Re3IrSi4 (space group R3)
functional: r2SCAN
net magnetic moment μ: 0.00 Bohr magnetons per atom

Bi4Hf3CsSb (space group Pmmm, no. 47)
functional: r2SCAN
volumetric mass density: 8.77 g/cc
signed distance to the hull of all other phases (positive above): 285 meV per atom
E_coh: 3.61 eV per atom
DOS at EF: 0.58 per eV per atom

Hf7Be2O16 (space group Fm-3m, no. 225)
functional: HSE06
theoretical band gap: 3.88 eV

Re3CN (space group R3m, no. 160)
functional: r2SCAN
bulk modulus: 408 GPa

NiGa (space group P6/mmm)
functional: PBEsol
volumetric mass density: 7.75 g/cc
signed distance to the hull of all other phases (positive above): 20 meV per atom
DOS at EF: 0.39 per eV per atom

In3GeP3F19Cl (space group P1, no. 1)
functional: r2SCAN
average volume per atom: 16.9 A^3/atom

MgPbSi2O6 (space group C2/c, no. 15)
functional: r2SCAN
volumetric mass density: 5.39 g/cc
signed distance to the hull of all other phases (positive above): 12 meV per atom
E_coh: 5.80 eV per atom

Cu3In (space group I4/mmm)
functional: LDA
elastic shear modulus: 36 GPa
Young's modulus E: 99 GPa

Zn3Ag (space group Pmm2, no. 25)
functional: r2SCAN
volumetric mass density: 8.50 g/cc
signed distance to the hull of all other phases (positive above): 8 meV per atom
E_coh: 1.85 eV per atom
DOS at EF: 0.21 per eV per atom

(210)-oriented NiNb2 surface (space group P42/mnm, no. 136)
functional: r2SCAN
surface formation energy: 2.67 J/m^2

ordered MgHg0.5Cd0.5ZnAs2 (space group I41cd, no. 110)
functional: r2SCAN
formation energy: -0.33 eV per atom

Cr2Mg3Si3O12 (space group Ia-3d, no. 230)
functional: r²SCAN+U
elastic shear modulus: 69 GPa
Young's modulus E: 181 GPa

Be6B2S (space group Immm, no. 71)
functional: r2SCAN
net magnetic moment μ: 0.00 Bohr magnetons per atom

Cd2Sc2O (space group P4/nmm, no. 129)
functional: r²SCAN+rVV10
elastic shear modulus: 33 GPa
Young's modulus E: 87 GPa

Sn5Cd6As12 (space group I-43m, no. 217)
functional: r²SCAN+rVV10
volumetric mass density: 5.06 g/cc
signed distance to the hull of all other phases (positive above): 201 meV per atom
E_coh: 2.67 eV per atom

Al3CdCuSb4 (space group P-43m, no. 215)
functional: r²SCAN+rVV10
net magnetic moment μ: 0.00 Bohr magnetons per atom